Simulation summary

Within PBEsol, a neutral vacancy on the O sublattice (site 2 of 4) in NaNbO<sub>3</sub> (Pmc2<sub>1</sub>) (40-site supercell, all Δμ = 0 relative to the elemental phases) (remark: doubtful: a label or description may not fit the structure that was computed) is found to have an E<sub>f</sub> of 5.12 eV. Within HSE06, a neutral vacancy on the Mo sublattice (next to 2 Mo, 4 Ta and 2 W) in Ta<sub>3</sub>W<sub>3</sub>Mo<sub>2</sub> (Amm2) (supercell size: 32 atoms) is found to have an electronic density of states near the Fermi level (within about 0.4 eV) of 0.571 states/eV per atom. Within PBEsol, Sc<sub>2</sub>CoAs (Amm2) is found to have a lowest zone-centre optic mode frequency (negative when imaginary) of 111.7 cm⁻¹. Within LDA, NbW<sub>3</sub>C<sub>4</sub> (Fmm2) (remark: doubtful: it includes the strain energy of another functional's geometry) is found to have a formation energy referenced to the P-6m2 phases of WC and NbC of 1.873 meV/atom. Mg<sub>6</sub>RhIn<sub>2</sub> (P31m) was studied in r²SCAN, where its a-axis lattice constant equals 8.111 Å and its c equals 3.267 Å. Within HSE06, a (010)-oriented WMoSiGe<sub>3</sub> surface (Cm) (4.9 Å thick) is found to have a calculated electronic band gap of 0.00 eV. A neutral Ge antisite on the Ni site (11-fold site) in HfNi<sub>3</sub>Ge<sub>2</sub> (P6<sub>3</sub>/mmc) (36-site supercell, all Δμ = 0 relative to the elemental phases) was studied in r2SCAN+rVV10, where its E<sub>f</sub> equals 1.83 eV. Within r²SCAN, a neutral Ta antisite on the Ru site in TaRu<sub>3</sub>B (Pm-3m) (supercell size: 35 atoms) is found to have an electronic density of states near the Fermi level (within about 0.4 eV) of 0.398 states/eV per atom.